compound & space group & system & theory & result \\
\hline
corundum-type indium sesquioxide & No. 167 & (0001) biaxial strain, ε∥ = +3%, ε⊥ = 0 & DFT-PBEsol & hole eff. mass (directional harmonic avg.) 2.694 m0; elastic strain energy 27.66 meV per atom; average in-plane stress (tensile positive) 11.15 GPa \\
Pb3HgS2Se2 & Cm & - & PET-OMat-S (machine-learned potential) & formation enthalpy -0.4 eV per atom \\